Simulation summary

AlAs3GaIn4P3 in Cm, #8; DFT-LDA (remark: doubtful: it includes the strain energy of another functional's geometry); formation energy referenced to the Cm phases of In4Ga2P3As3 and In4Al2P3As3: 0.426 meV/atom